transition-state theory on r²SCAN+rVV10 run on SiOCH, modeled as methylated amorphous SiO₂ with 2.8 Si-CH₃ and 1.4 OH per nm², reaction OH* + MeSO3H → O3SMe* + H2O (MeSO3H = methanesulfonic acid), cell footprint 1.45 nm², gas pressure set to 10 Pa (remark: not checked against measurements; one patch of a glass that a learned potential made; the slab may have a lower form) finished: Ea for desorption of the gaseous product (Arrhenius, 250 °C) = 0.28 eV, log10(A_des / s⁻¹) for the gaseous product at 250 °C = 14.2, log10 of the desorption rate constant of the gaseous product in s⁻¹ at 250 °C = 11.6